formula; symmetry; functional; result
Sn₅Zn₃Sr₂; Ibam; DFT (r2SCAN); "bare plasma frequency ω_pl 4.58 eV; rms electron group velocity at E_F 8.84 ×10⁵ m/s; bulk resistivity × electron mean free path 22.2 ×10⁻¹⁶ Ω m²; lowest Drude plasma frequency 2.11 eV; maximum plasma frequency 5.42 eV; product of resistivity and electron mean free path along the most favourable axis 16.2 ×10⁻¹⁶ Ω m²"
Rh₂FeSc; Fm3̄m; DFT (r2SCAN); "bare plasma frequency ω_pl 3.99 eV; rms electron group velocity at E_F 4.58 ×10⁵ m/s; bulk resistivity × electron mean free path 17.2 ×10⁻¹⁶ Ω m²; degree of transport spin polarisation 41 %"
Al₂Ga₂Mg; I4/mmm; DFT (r2SCAN); "bare plasma frequency ω_pl 6.39 eV; rms electron group velocity at E_F 10.1 ×10⁵ m/s; bulk resistivity × electron mean free path 12.9 ×10⁻¹⁶ Ω m²; lowest Drude plasma frequency 4.84 eV; maximum plasma frequency 7.04 eV; product of resistivity and electron mean free path along the most favourable axis 10.8 ×10⁻¹⁶ Ω m²"
RhCrTaTi; P4mm; DFT (r2SCAN); "bare plasma frequency ω_pl 2.72 eV; rms electron group velocity at E_F 3.44 ×10⁵ m/s; bulk resistivity × electron mean free path 25.5 ×10⁻¹⁶ Ω m²; lowest Drude plasma frequency 2.22 eV; maximum plasma frequency 2.93 eV; product of resistivity and electron mean free path along the most favourable axis 21.9 ×10⁻¹⁶ Ω m²"
Bi₂La₆AsSe₃; C2/m; r2SCAN+rVV10; "bare plasma frequency ω_pl 2.89 eV; rms electron group velocity at E_F 4.90 ×10⁵ m/s; bulk resistivity × electron mean free path 30.4 ×10⁻¹⁶ Ω m²; lowest Drude plasma frequency 2.53 eV; maximum plasma frequency 3.27 eV; product of resistivity and electron mean free path along the most favourable axis 24.8 ×10⁻¹⁶ Ω m²"
In₆MgSr; Amm2; DFT (r2SCAN); "bare plasma frequency ω_pl 4.87 eV; rms electron group velocity at E_F 7.04 ×10⁵ m/s; bulk resistivity × electron mean free path 16.2 ×10⁻¹⁶ Ω m²; lowest Drude plasma frequency 4.43 eV; maximum plasma frequency 5.32 eV; product of resistivity and electron mean free path along the most favourable axis 15.2 ×10⁻¹⁶ Ω m²"
Sn₂Pd₃Te₂; P2₁/c; DFT (r2SCAN); "bare plasma frequency ω_pl 2.83 eV; rms electron group velocity at E_F 4.40 ×10⁵ m/s; bulk resistivity × electron mean free path 29.5 ×10⁻¹⁶ Ω m²; lowest Drude plasma frequency 2.39 eV; maximum plasma frequency 3.13 eV; product of resistivity and electron mean free path along the most favourable axis 25.7 ×10⁻¹⁶ Ω m²"
Ga₂ZnZr₂; C2/m; DFT (r2SCAN); "bare plasma frequency ω_pl 2.79 eV; rms electron group velocity at E_F 2.79 ×10⁵ m/s; bulk resistivity × electron mean free path 20.0 ×10⁻¹⁶ Ω m²; lowest Drude plasma frequency 2.53 eV; maximum plasma frequency 3.19 eV; product of resistivity and electron mean free path along the most favourable axis 15.8 ×10⁻¹⁶ Ω m²"
Sn₂Ru₂Y₂C; C2/m; DFT (r2SCAN); "bare plasma frequency ω_pl 3.32 eV; rms electron group velocity at E_F 4.04 ×10⁵ m/s; bulk resistivity × electron mean free path 19.4 ×10⁻¹⁶ Ω m²; lowest Drude plasma frequency 2.35 eV; maximum plasma frequency 4.19 eV; product of resistivity and electron mean free path along the most favourable axis 13.0 ×10⁻¹⁶ Ω m²"
In12Sn3Bi; P4/mmm; DFT (r2SCAN); "bare plasma frequency ω_pl 7.82 eV; rms electron group velocity at E_F 11.9 ×10⁵ m/s; bulk resistivity × electron mean free path 10.0 ×10⁻¹⁶ Ω m²; lowest Drude plasma frequency 6.25 eV; maximum plasma frequency 8.50 eV; product of resistivity and electron mean free path along the most favourable axis 8.66 ×10⁻¹⁶ Ω m²"
GaCaTeO₆; P3̄1c; DFT (r2SCAN); "bare plasma frequency ω_pl 0.89 eV; rms electron group velocity at E_F 0.78 ×10⁵ m/s; bulk resistivity × electron mean free path 51.8 ×10⁻¹⁶ Ω m²; lowest Drude plasma frequency 0.73 eV; maximum plasma frequency 1.15 eV; product of resistivity and electron mean free path along the most favourable axis 32.8 ×10⁻¹⁶ Ω m²"
orthorhombic Fe₃B; -; DFT (r2SCAN); "bare plasma frequency ω_pl 3.02 eV; rms electron group velocity at E_F 2.82 ×10⁵ m/s; bulk resistivity × electron mean free path 17.0 ×10⁻¹⁶ Ω m²; lowest Drude plasma frequency 2.57 eV; maximum plasma frequency 3.41 eV; product of resistivity and electron mean free path along the most favourable axis 14.0 ×10⁻¹⁶ Ω m²"
Al₈Ga₂Pd₃; Cmmm; DFT (r2SCAN); "bare plasma frequency ω_pl 4.11 eV; rms electron group velocity at E_F 7.68 ×10⁵ m/s; bulk resistivity × electron mean free path 23.5 ×10⁻¹⁶ Ω m²; lowest Drude plasma frequency 3.65 eV; maximum plasma frequency 4.56 eV; product of resistivity and electron mean free path along the most favourable axis 19.8 ×10⁻¹⁶ Ω m²"
Ba₃Si₂₃; Pm3̄n; DFT (r2SCAN); "bare plasma frequency ω_pl 1.50 eV; rms electron group velocity at E_F 1.98 ×10⁵ m/s; bulk resistivity × electron mean free path 47.3 ×10⁻¹⁶ Ω m²"
Sr3Cu2Si4; C2/m; DFT (r2SCAN); "bare plasma frequency ω_pl 3.25 eV; rms electron group velocity at E_F 4.68 ×10⁵ m/s; bulk resistivity × electron mean free path 23.9 ×10⁻¹⁶ Ω m²; lowest Drude plasma frequency 1.79 eV; maximum plasma frequency 3.99 eV; product of resistivity and electron mean free path along the most favourable axis 16.9 ×10⁻¹⁶ Ω m²"
RhNbTiHf; P4mm; DFT (r2SCAN); "bare plasma frequency ω_pl 4.75 eV; rms electron group velocity at E_F 3.72 ×10⁵ m/s; bulk resistivity × electron mean free path 9.00 ×10⁻¹⁶ Ω m²; lowest Drude plasma frequency 3.28 eV; maximum plasma frequency 5.34 eV; product of resistivity and electron mean free path along the most favourable axis 7.44 ×10⁻¹⁶ Ω m²"
Au₂Pd₃Ta; Cmmm; DFT (r2SCAN); "bare plasma frequency ω_pl 3.25 eV; rms electron group velocity at E_F 4.44 ×10⁵ m/s; bulk resistivity × electron mean free path 23.8 ×10⁻¹⁶ Ω m²; lowest Drude plasma frequency 2.42 eV; maximum plasma frequency 4.01 eV; product of resistivity and electron mean free path along the most favourable axis 18.5 ×10⁻¹⁶ Ω m²"
Ta5Au; Cmmm; DFT (r2SCAN); "bare plasma frequency ω_pl 4.79 eV; rms electron group velocity at E_F 4.23 ×10⁵ m/s; bulk resistivity × electron mean free path 9.58 ×10⁻¹⁶ Ω m²; lowest Drude plasma frequency 4.30 eV; maximum plasma frequency 5.30 eV; product of resistivity and electron mean free path along the most favourable axis 7.98 ×10⁻¹⁶ Ω m²"
PdNiLa₂; P2₁/m; DFT (r2SCAN); "bare plasma frequency ω_pl 4.30 eV; rms electron group velocity at E_F 4.80 ×10⁵ m/s; bulk resistivity × electron mean free path 13.4 ×10⁻¹⁶ Ω m²; lowest Drude plasma frequency 3.70 eV; maximum plasma frequency 5.02 eV; product of resistivity and electron mean free path along the most favourable axis 9.86 ×10⁻¹⁶ Ω m²"
Y2Pt3CuGa4; P-4m2; DFT (r2SCAN); "bare plasma frequency ω_pl 4.80 eV; rms electron group velocity at E_F 5.51 ×10⁵ m/s; bulk resistivity × electron mean free path 12.5 ×10⁻¹⁶ Ω m²; lowest Drude plasma frequency 2.79 eV; maximum plasma frequency 5.53 eV; product of resistivity and electron mean free path along the most favourable axis 9.53 ×10⁻¹⁶ Ω m²"
ZnPd₂Zr₃; P4/mmm; DFT (r2SCAN); "bare plasma frequency ω_pl 4.17 eV; rms electron group velocity at E_F 3.70 ×10⁵ m/s; bulk resistivity × electron mean free path 11.7 ×10⁻¹⁶ Ω m²; lowest Drude plasma frequency 3.64 eV; maximum plasma frequency 4.42 eV; product of resistivity and electron mean free path along the most favourable axis 10.8 ×10⁻¹⁶ Ω m²"
Au₅Ag₄Pt₂; C2/m; DFT (r2SCAN); "bare plasma frequency ω_pl 6.19 eV; rms electron group velocity at E_F 8.76 ×10⁵ m/s; bulk resistivity × electron mean free path 11.6 ×10⁻¹⁶ Ω m²; lowest Drude plasma frequency 5.53 eV; maximum plasma frequency 6.96 eV; product of resistivity and electron mean free path along the most favourable axis 8.84 ×10⁻¹⁶ Ω m²"
AlPtPdNb; P4mm; DFT (r2SCAN); "bare plasma frequency ω_pl 5.68 eV; rms electron group velocity at E_F 5.97 ×10⁵ m/s; bulk resistivity × electron mean free path 9.71 ×10⁻¹⁶ Ω m²; lowest Drude plasma frequency 4.71 eV; maximum plasma frequency 6.10 eV; product of resistivity and electron mean free path along the most favourable axis 8.27 ×10⁻¹⁶ Ω m²"
AlFe₁₄Ti; Cmmm; DFT (r2SCAN); "bare plasma frequency ω_pl 4.24 eV; rms electron group velocity at E_F 4.03 ×10⁵ m/s; bulk resistivity × electron mean free path 12.8 ×10⁻¹⁶ Ω m²; lowest Drude plasma frequency 4.06 eV; maximum plasma frequency 4.45 eV; product of resistivity and electron mean free path along the most favourable axis 11.2 ×10⁻¹⁶ Ω m²"
Mn₂CrV₃; P4/mmm; DFT (r2SCAN); "bare plasma frequency ω_pl 4.34 eV; rms electron group velocity at E_F 4.93 ×10⁵ m/s; bulk resistivity × electron mean free path 14.0 ×10⁻¹⁶ Ω m²; lowest Drude plasma frequency 4.14 eV; maximum plasma frequency 4.44 eV; product of resistivity and electron mean free path along the most favourable axis 13.0 ×10⁻¹⁶ Ω m²"
Cu₄Ni₂Sr₃P₆; Immm; DFT (r2SCAN); "bare plasma frequency ω_pl 3.68 eV; rms electron group velocity at E_F 4.87 ×10⁵ m/s; bulk resistivity × electron mean free path 18.4 ×10⁻¹⁶ Ω m²; lowest Drude plasma frequency 3.18 eV; maximum plasma frequency 4.38 eV; product of resistivity and electron mean free path along the most favourable axis 12.5 ×10⁻¹⁶ Ω m²"
GaPdCoHf; F4̄3m; DFT (r2SCAN); "bare plasma frequency ω_pl 3.57 eV; rms electron group velocity at E_F 4.77 ×10⁵ m/s; bulk resistivity × electron mean free path 18.8 ×10⁻¹⁶ Ω m²"
La2Ir2CuSi3; Amm2; DFT (r2SCAN); "bare plasma frequency ω_pl 3.15 eV; rms electron group velocity at E_F 3.89 ×10⁵ m/s; bulk resistivity × electron mean free path 22.4 ×10⁻¹⁶ Ω m²; lowest Drude plasma frequency 2.36 eV; maximum plasma frequency 3.96 eV; product of resistivity and electron mean free path along the most favourable axis 16.7 ×10⁻¹⁶ Ω m²"
ordered Hf₀.₅Zr₀.₅Pd; Amm2; DFT (r2SCAN); "bare plasma frequency ω_pl 3.51 eV; rms electron group velocity at E_F 4.19 ×10⁵ m/s; bulk resistivity × electron mean free path 17.8 ×10⁻¹⁶ Ω m²; lowest Drude plasma frequency 3.32 eV; maximum plasma frequency 3.78 eV; product of resistivity and electron mean free path along the most favourable axis 15.2 ×10⁻¹⁶ Ω m²"
Ni₆Y₁₂P; Im3̄; DFT (r2SCAN); "bare plasma frequency ω_pl 1.56 eV; rms electron group velocity at E_F 1.41 ×10⁵ m/s; bulk resistivity × electron mean free path 31.0 ×10⁻¹⁶ Ω m²"
SnIn₃Mg; P2₁/c; DFT (r2SCAN); "bare plasma frequency ω_pl 4.92 eV; rms electron group velocity at E_F 7.76 ×10⁵ m/s; bulk resistivity × electron mean free path 17.0 ×10⁻¹⁶ Ω m²; lowest Drude plasma frequency 4.45 eV; maximum plasma frequency 5.61 eV; product of resistivity and electron mean free path along the most favourable axis 13.8 ×10⁻¹⁶ Ω m²"
GaPt₉Mn₂; P4/mmm; DFT (r2SCAN); "bare plasma frequency ω_pl 4.57 eV; rms electron group velocity at E_F 3.98 ×10⁵ m/s; bulk resistivity × electron mean free path 10.3 ×10⁻¹⁶ Ω m²; lowest Drude plasma frequency 4.17 eV; maximum plasma frequency 4.75 eV; product of resistivity and electron mean free path along the most favourable axis 9.65 ×10⁻¹⁶ Ω m²"